1. monoclinic Zr4HfN6 [C2/m], (10-1) face: DFT-r2SCAN specific surface energy 1.39 J m-2
2. hexagonal Ni2Co [P6_3/mmc], (10-10) face: DFT-r2SCAN specific surface energy 2.32 J m-2
3. orthorhombic Y4O3N2 [Cmcm], (001) face: DFT-r2SCAN specific surface energy 1.05 J m-2
4. monoclinic AlGaZnCdSbAsS2 [P2_1], (100) face: DFT-r2SCAN specific surface energy 0.34 J m-2